Calculated properties

Formula; Space group; System; Theory; Remark; Result
alpha-quartz SiO2; P3221; Zr on Si's site next to interstitial O, charge +1, spin 1/2, about C1 symmetry, nucleus: O with 1 Si at 1.61 Å and 1 Zr at 1.92 Å, 2.63 Å from the atom with the most spin; r2SCAN on HSE06 geometries; in a test radical the isotropic part was over 25% off the all-electron value; "isotropic ¹⁷O hyperfine coupling a -4.67 MHz; axial ¹⁷O hyperfine coupling b (A∥ = a + 2b) -4.82 MHz"
SnF4(001); -; reaction SnBr* + F* + HBr(g) → SnBr2* + HF(g) at a top Sn atom (originally bonded to 6 F), 1.65 nm² cell; r2SCAN+rVV10; "not checked against measurements; a state may be metastable"; reaction energy of the ligand's uptake 0.62 eV
Ga-Zn-O in the amorphous phase (Ga:Zn at. ratio 2:1); -; "O atom (bonded to 3 Ga; 3.38 Å from the defect) at interstitial H (charge +1; as a hydroxyl; nearest metals Zn at 2.3 Å, Ga at 2.4 Å, Zn at 2.8 Å, Ga at 3.0 Å and Ga at 3.1 Å)"; HSE06 on r2SCAN geometries; "such values missed their lab check; a learned potential made the glass"; quadrupole coupling C_Q of ¹⁷O 6.59 MHz
on Ir(100), the step Ir(cyclo-CCHCHCHCH)(C2H4)2(a) → Ir(C2H4)2(a) + cyclo-CCHCHCHCH(a); -; -; rev-vdW-DF2; -; "Ir-C distance in the transition state (breaking bond) 2.91 Å; magnitude of the transition state's imaginary frequency (rigid slab) 52 cm-1; net Bader charge on the adsorbate in the transition state -0.23 e; zero-point correction to the forward barrier -0.05 eV"
tetragonal hafnium silicate; I4_1/amd; substitutional Fe impurity at the Si site (FeSi); DD-RSH-CAM; -; "distance from the Fe atom to its nearest neighbour, O (charge -2) 1.88 Å; displacement of the Fe atom from the lattice site (charge -2) 0.00 Å; distance from the Fe atom to its nearest neighbour, O (charge -3) 1.87 Å; displacement of the Fe atom from the lattice site (charge -3) 0.05 Å; distance from the Fe atom to its nearest neighbour, O (charge -4) 1.91 Å; displacement of the Fe atom from the lattice site (charge -4) 0.26 Å"
gaseous As(SH)2; -; name: bis(sulfanyl)arsenic; binary-encounter-Bethe (BEB) theory on G0W0 levels//ωB97X-D3(BJ); not checked against measurements; electron energy at the peak of the ionization cross section 57 eV
P6_3mc GaN with a substitutional Cl_N concentration of 6.1×10²⁰ cm⁻³ (1.39% of N sites); -; periodic dopants in charge state q = 0, undoped lattice parameters from r2SCAN, w/o SOC; r2SCAN; not checked against measurements; "shift on doping of the lowest level into which the valence band edge splits -0.387 eV; spectral weight of the lowest level into which the valence band edge splits 11 %; shift on doping of the second-lowest level into which the valence band edge splits -0.006 eV; spectral weight of the second-lowest level into which the valence band edge splits 86 %"
the reaction Ti(N(CH3)2)2Cl2(g) + 6 SiH3Cl(g) → TiSi2(s) + 4 SiH2Cl2(g) + 2 CH3NCH2(g) + 6 H2(g); -; -; CCSD(T) with measured sublimation enthalpies and rev-vdW-DF2's formation energy of the solid; -; reaction enthalpy at 298 K 1.56 eV
tetragonal strontium titanate; I4/mcm; substitutional Ir impurity at the Ti site (IrTi), charge 0, spin 1/2, about C1 symmetry, nucleus: O with 1 Ti at 1.94 Å, 1 Ir at 1.97 Å and 2 Sr at 2.67 to 2.70 Å, 1.97 Å from the atom with the most spin, mean of 2 alike; HSE06; some of the distortion may be the host's own; "principal ¹⁷O hyperfine value (smallest in size) 6.53 MHz; principal ¹⁷O hyperfine value (middle in size) 8.24 MHz; principal ¹⁷O hyperfine value (largest in size) -26.6 MHz; core-polarization part of the isotropic ¹⁷O hyperfine coupling 8.72 MHz"
fluorosilicate glass (SiOF) with 7 atomic percent fluorine (model composition Si36F8O68); -; reaction Si-F + H2S → Si-SH + HF of one molecule with one Si-F bond, at one 1.58 Å bond picked as typical, with the attacked Si bonded to F at 1.58, O at 1.60, O at 1.60 and O at 1.62 Å, and the leaving F to 1 Si, in the product; r2SCAN+rVV10; the glass is a bond-switching model; "Bader charge of the attacked Si 3.13 e; Bader charge of the molecule's S -0.65 e"
clean In0.5Ga0.5As(110); -; "surface Ga atom (bonded to 3 As, and to O of the adsorbate; 0.5 Å below the adsorbate-free surface's top heavy atom) beside intact adsorbed O3, adsorbed at a surface density of 0.69 × 10¹⁴ per cm²"; r2SCAN ΔSCF on r2SCAN+rVV10 geometries; "its lab check passed, but had no case like this; the alloy is an ordered stand-in; at best metastable, as a reacted form is lower"; "core-level Ga 2p3/2 binding-energy shift (relative to the substrate's own line) -0.51 eV; initial-state part of the Ga 2p3/2 shift (relative to the substrate's own line) -0.82 eV; final-state (screening) part of the Ga 2p3/2 shift (relative to the substrate's own line) 0.31 eV"
cubic aluminum nitride; F-43m; Bi_N at the ISF on the (111) plane, charge q = 0, vs. the same site in the bulk crystal; HSE06 on r2SCAN geometries (VASP); not checked against measurements; "site energy (0.3 Å from the fault's middle towards the anion face, in hexagonal stacking) 0.359 eV; site energy (2.2 Å from the fault's middle towards the cation face, in hexagonal stacking) 0.081 eV; site energy (4.7 Å from the fault's middle towards the cation face, in cubic stacking) -0.165 eV"
reaction ZrCpCl3* + H* → ZrCpCl2* + HCl* on Al-terminated D023-ZrAl3(110); -; -; RPBE//rev-vdW-DF2; this method puts whole depositions too far uphill; reaction energy (each species adsorbed separately) 1.01 eV
hexagonal tantalum nitride; P-6m2; La diffusion via vacancies, substituting for Ta, as a complex with a vacant Ta site; RPBE on r2SCAN geometries; "the same calculation in r2SCAN missed its lab check; may not be converged with the cell's size; a structure wasn't relaxed in its final electronic state"; activation energy of diffusion at a fixed vacancy concentration 2.26 eV
Cl diffusion along the Σ13 (431)[-111] symmetric tilt grain boundary in fcc Cu; -; -; r2SCAN; this method missed its lab check; segregation energy from its most stable site in bulk Cu (negative if bound) -1.25 eV
cubic gallium arsenide; -; substitutional Os impurity at the Ga site (OsGa), charge 0, spin 1/2, about C3v symmetry, nucleus: Ga with 4 As at 2.45 Å, 8.09 Å from the atom with the most spin, mean of 3 alike; PBEsol on HSE06 geometries; "sensitive to the k-mesh; the isotropic part lacks core polarization"; "isotropic ⁶⁹Ga hyperfine coupling a 46.9 MHz; axial ⁶⁹Ga hyperfine coupling b (A∥ = a + 2b) 0.92 MHz"
polar orthorhombic (Pca21) Hf0.5Zr0.5O2 with Mg on 6.25% of the cation sites and compensating vacancies on 3.12% of the O sites; -; ε_xx = ε_yy = 0% referred to the polar phase's (111) plane, this phase's own lowest-energy orientation, one SQS realization, Hf15Zr15Mg2O62; r2SCAN+rVV10; -; "volume per cation site 33.44 Å³; mean in-plane stress (positive if tensile) 0.0 GPa"
amorphous In-Ga-Zn oxide (In:Ga:Zn = 2:1:1); -; O atom (neighbours Ga at 1.82 Å (which has 4 O), Zn at 1.92 Å (4 O), In at 2.06 Å (5 O)), defect-free, quenched sample 7, 1 eV broadening, energy scale calibrated to ZnO's measured peak; r2SCAN with half a core hole; "not checked against measurements; a learned potential made the glass"; "peak cross-section of the O K-edge absorption (1st of 4 peaks) 1.04 Mb; peak cross-section of the O K-edge absorption (2nd of 4 peaks) 1.40 Mb; peak cross-section of the O K-edge absorption (3rd of 4 peaks) 0.75 Mb; peak cross-section of the O K-edge absorption (4th of 4 peaks) 0.44 Mb"
In-Ga-Zn oxide (amorphous, 3:1:1 metal atomic ratio); -; "O atom (bonded to 1 In, 1 Ga and 1 Zn; 1.65 Å from the defect) at interstitial H (charge +1; as a hydroxyl; nearest metals Zn at 2.2 Å, In at 2.4 Å, In at 2.6 Å, Ga at 2.6 Å and In at 2.9 Å)"; LAK on r2SCAN geometries; "such values missed their lab check; a learned potential made the glass"; quadrupole coupling C_Q of ¹⁷O -4.10 MHz
B4 zinc oxide; -; substitutional Pd impurity at the Zn site (PdZn), charge +1, spin 3/2, about C3v symmetry, nucleus: O with 4 Zn at 1.96 to 1.97 Å, 5.0 Å from the atom with the most spin, mean of 3 alike; HSE06; -; "isotropic ¹⁷O hyperfine coupling a -0.68 MHz; axial ¹⁷O hyperfine coupling b (A∥ = a + 2b) -0.44 MHz; quadrupole coupling eQVzz/h of ¹⁷O -0.19 MHz; field-gradient asymmetry η 0.48; net spin on the atom (in its Voronoi cell) 0.006 electrons; net p spin on the atom (in its PAW sphere) 0.006 electrons"
wurtzite gallium nitride; -; Mn–P complex (MnGa–PN), C3v-symmetric defect, net charge 0; HSE06 at r2SCAN's lattice; -; bond length P-Mn (at the defect) 2.234 Å
Mo(CO)6* dissociation to Mo(CO)5* + CO* on CO-precovered Mo(110) (9.1 CO nm⁻²); -; 1.75 nm² of surface per periodic cell; rev-vdW-DF2; "this method missed its lab check on clean surfaces' barriers; any barrier to entering the layer is left out"; energy of the transition state relative to the gas-phase reactant -1.87 eV
the aqueous cleavage of the Si-C bond of SiF3-C2H5 (a cluster model of a low-k film, as made or after a plasma) by F⁻; -; 3 further explicit waters, etchant at 1 mol/L, associative path; ωB97M-V/C-PCM//B3LYP-D4; this method missed its lab check; "Gibbs energy barrier at 25 °C (largest rise from the reactants or any minimum reached first, even off the path) 124.4 kJ/mol; log10 of the Eyring rate per bond in s⁻¹ (25 °C, 1 mol/L of etchant) -9.0"
MoCl4(ads) → MoCl3(ads) + Cl(ads) on Mo3Si(110) (Si termination, I precoverage 5.9 nm⁻²); -; 1.35 nm² of surface per periodic cell; RPBE//rev-vdW-DF2; it binds differently on the clean surface; energy of the transition state less that on the clean surface, both relative to the gas 3.16 eV
4H-silicon carbide; P6_3mc; Al–vacancy complex (AlSi–VC), C_h–Si_k site pair, total magnetization 1 μ_B (q = 0) and 0 μ_B (q = -1); DD-r2SCAN; "the spin is unsure; a lower electronic state was found; such values missed their lab check"; "relaxation energy (charge 0, from the geometry of charge -1) 0.61 eV; Huang Rhys factor (charge 0, from the geometry of charge -1) 15; effective phonon energy (charge 0, along the 0/-1 configuration coordinate) 37 meV; relaxation energy (charge -1, from the geometry of charge 0) 0.49 eV; Huang Rhys factor (charge -1, from the geometry of charge 0) 11; effective phonon energy (charge -1, along the 0/-1 configuration coordinate) 38 meV"
gas-phase reaction TaF4I + HI → TaF3I2 + HF; -; -; CCSD(T)//ωB97X-D3(BJ); the same calculation in ωB97M-V missed its lab check on transition metals' reaction enthalpies; reaction enthalpy at 298 K 41.6 kJ/mol
an extra Ag atom in amorphous Zn2SiO4; -; charge +2, mean over cells' lowest sites; r2SCAN; a learned potential made the glass; "Bader charge of Ag 1.00 e; net spin moment 1 μB"
cubic magnesium oxide; Fm-3m; F–H complex (F_O–H_i), charge +1, spin 1/2, about C3v symmetry, nucleus: Mg with 1 H at 1.90 Å and 5 O at 1.99 to 2.16 Å, 1.9 Å from the atom with the most spin, mean of 3 alike; HSE06; this charge is never the stable one; "quadrupole coupling eQVzz/h of ²⁵Mg 4.50 MHz; field-gradient asymmetry η 0.18; net spin on the atom (in its Voronoi cell) 0.005 electrons; net p spin on the atom (in its PAW sphere) 0.002 electrons; net d spin on the atom (in its PAW sphere) 0.003 electrons"
cubic indium oxide; -; Mo–N complex (MoIn–NO), charge +1, spin 1/2, on the In site with 6 O at a mean 2.19 Å, about C1 symmetry, nucleus: N with 1 Mo at 1.76 Å and 3 In at 2.25 to 2.46 Å, part of the defect, 1.76 Å from the atom with the most spin; r2SCAN on HSE06 geometries; -; "quadrupole coupling eQVzz/h of ¹⁴N -1.48 MHz; net spin on the atom (in its Voronoi cell) -0.063 electrons"
In-Ga-O in the amorphous phase (In:Ga at. ratio 2:1); -; "O atom (bonded to 3 In and 1 Ga; 2.61 Å from the defect) at interstitial H (charge +1; as a hydroxyl; nearest metals In at 2.5 Å, In at 2.6 Å, In at 2.7 Å, In at 2.7 Å and Ga at 3.2 Å)"; HSE06 on r2SCAN geometries; "such values missed their lab check; a learned potential made the glass; the sign means little, as η is near 1"; quadrupole coupling C_Q of ¹⁷O 1.76 MHz
P6_3mc ZnO with a substitutional Nb_Zn concentration of 5.9×10²⁰ cm⁻³ (1.39% of Zn sites); -; periodic charge-neutral dopants, lattice of the undoped crystal from r2SCAN, site point group m, no spin-orbit coupling; LAK on r2SCAN geometries; "not checked against measurements; another form is close in energy, and other methods may prefer it"; "band velocity relative to the undoped band's (corrected for the array's band folding, at the Fermi surface) 0.98; spectral weight kept by the unfolded band (at the Fermi surface) 96 %; share of the band on Nb (at the Fermi surface) 1.2 %; share of the band on the replaced atom before doping (at the Fermi surface) 0.6 %"
In-Ga-Zn oxide (amorphous, 1:4:1 metal atomic ratio); -; "O atom (bonded to 2 Ga and 1 Zn; 3.54 Å from the defect) at interstitial H (charge -1; as H on metal; nearest metals Ga at 1.7 Å, Zn at 1.9 Å, Ga at 2.5 Å, Ga at 2.6 Å and Ga at 3.2 Å)"; r2SCAN; "such values missed their lab check; a learned potential made the glass; usually not the lowest form at this charge"; "quadrupole coupling C_Q of ¹⁷O 4.87 MHz; field-gradient asymmetry η 0.70"